Simulation summary

When HfNb₈ (I4/mmm) (lattice parameters set to Nb₈V values) is calculated with r²SCAN, the density of states within about 0.2 eV of the Fermi energy is 1.363 states/eV per atom.

When Pt₂Ir₃Gd (P6/mmm) is calculated with PBEsol+U, the volume is 17.3 Å3/atom.

When NaFeS3 (R-3) (+2% biaxial strain in the (0001) plane, other dimensions held) is calculated with GGA-PBEsol (remark: without LO-TO splitting), the highest Γ-point phonon frequency is 414 cm⁻¹.

When Pd₂YMg (P4/mmm) is calculated with TM, the volume is 18.5 Å3/atom.

We ran LDA on TaTiGe (P4/nmm) and found that its theoretical band gap is 0.00 eV.

When Ti5TaAl2C4 (P-3m1) is calculated with r²SCAN, the cell parameter a is 3.086 Å, the lattice parameter c is 18.64 Å, the mass density is 5.640 g/cm³ and the ⟨dNN⟩ is 2.236 Å.

When PdNiF6 (R-3) is calculated with r²SCAN (remark: without LO-TO splitting), the highest Γ-point phonon frequency is 569 cm⁻¹.

We ran rVV10 on Ga₄Te₂SeS (R3m) and found that its G_VRH is 16.77 GPa, its modulus of elasticity (Hill average) is 42.31 GPa, its elastic tensor component C11 is 76.22 GPa, its elastic tensor component C12 is 21.18 GPa and its elastic tensor component C13 is 14.09 GPa.

When AlBa₂Te₄ (P2₁/m) is calculated with LDA (remark: doubtful: it includes the strain energy of another functional's geometry), the E_form is -1.17 eV per atom.

When LaAl₂Ca (Fm-3m) is calculated with r²SCAN, the E_form is -0.30 eV per atom.

When CdPd₆Hf (P4/mmm) is calculated with r²SCAN+SOC, the E_form is -0.62 eV per atom.

We ran PBEsol+DMFT on half-Heusler TiIrAs (F-43m) (at 2 GPa) and found that its largest local d moment surviving at long times in the paramagnet is 0.043 μB and its instantaneous d-shell moment (maximum over sites) is 1.540 μB.